Calculated properties

According to r2SCAN+rVV10, a (0001)-cut slab of B4 (wurtzite, P63mc) GaN with 7 cationic layers and vacuum on both sides (2×2 cell, with 3 × (OH⁻ added on the positive face and H⁺ added on the negative face), doped with 1 Sc for Ga per 35 Å² cell, dopants in the outermost cation layer at the polarization's negative face) (remark: not checked against measurements) has a ⟨ECoN⟩ of Sc of 3.9, an average bond length around scandium of 2.034 Å, an average atoms-in-molecules (AIM) charge on scandium of 1.89 e and an avg. bond-vector change (far from dopants) of 0.00 Å.